Computed values

When magnesium pyrovanadate (001) with a PrPt2(111) overlayer is calculated with r²SCAN+rVV10 (remark: this method failed a lab check: work of separation), the work of separation is 2.27 J/m².

When disilicon dinitride oxide (110) with a tantalum diboride (0001) overlayer is calculated with r²SCAN+rVV10 (remark: this method failed a lab check: work of separation), the work of separation is 2.63 J/m².

When HfRu(111) with a nickel nitride (0001) overlayer is calculated with r²SCAN+rVV10, the work of separation is 4.61 J/m², the shortest distance across is 2.56 Å and the contact potential is 2.05 eV.

We ran r²SCAN+rVV10 on CuBS2(110) with a Pd3S(001) overlayer (remark: this method failed a lab check: work of separation) and found that its work of separation is 0.98 J/m².